Calculated properties

crystal; space group; case; theory; remark; result
tetragonal Hf3P4; P4/nmm; -; r²SCAN+rVV10; -; volume 17.8 Å³ per atom
monoclinic Sn2O4Se; P2; -; r²SCAN+rVV10; -; "density 5.89 g/cm³; energy above competing phases 96 meV/atom; cohesive energy 4.58 eV/atom"
rhombohedral ScTaMn4; R3m; -; DFT (r2SCAN); -; volume 14.9 Å³ per atom
Tl2V2O7; Fd-3m; double counting: following, bands: pbesol, kelvin: 600; PBEsol+DMFT at 600 K; -; "magnetic ions' share of the states at the poorer edge of the gap by DMFT, taken as 0 if there is no gap or a wide band sets it 0.00 %; quasiparticle weight by DMFT 0.72"
monoclinic SnNb2O7; C2/c; -; DFT (r2SCAN); -; volume 12.1 Å³ per atom
monoclinic CuHfTaTe5; C2/m; -; r²SCAN+rVV10; -; "density 7.72 g/cm³; energy above competing phases 34 meV/atom; cohesive energy 4.50 eV/atom; states at Fermi level 0.17 per eV per atom"
MoCu3; Fm-3m; -; DFT (r2SCAN); -; formation energy 0.36 eV per atom
tetragonal In3GaAl4As8; P-42m; -; hybrid DFT (HSE06); -; theoretical band gap 1.58 eV
MgMn2Rh2P4; P21/c; -; DFT (r2SCAN); -; "density 6.14 g/cm³; energy above competing phases 94 meV/atom; cohesive energy 4.26 eV/atom; states at Fermi level 0.39 per eV per atom"
Y2TiSe5; Pnma; no spin; r²SCAN+rVV10; -; volume 22.1 Å³ per atom
orthorhombic AlMoSiO5(010); Pmc21; -; DFT (r2SCAN); perhaps lowered by a distortion; surface energy 1.59 J/m²
orthorhombic Mn3FeB2; Fmm2; -; DFT (r2SCAN); -; "density 6.97 g/cm³; energy above competing phases 101 meV/atom; cohesive energy 4.67 eV/atom; states at Fermi level 0.49 per eV per atom"